Q: What does DFT-PBEsol give for the band of the Si-H stretch of SiH bonded to three Si (the lower in wavenumber of 2 such; one mode per cell) at the reacting site after the step GaCl3(g) → GaCl2* + Cl* (at two bonded surface atoms (bare Si and bare Si)) on otherwise H-covered Si(110) (1.3 nm² cell) (remark: the product may have lower forms)?
A: The ν̃_harm is 2050 cm⁻¹.